Calculated properties

r2SCAN+rVV10 run on NiCu3O6 [No. 65] finished: average volume per atom = 9.6 Å3/atom